Computed values

r2SCAN+rVV10 run on C₁₅H₈ClFO₂ (space group P1̄, #2) finished: electron effective mass m_e* at 8° to [11̄0] = 2.1 m0, electron effective mass m_e* at 11° to [110] = 8.3 m0, electron effective mass along a direction 5° from the reciprocal axis c* = 35 m0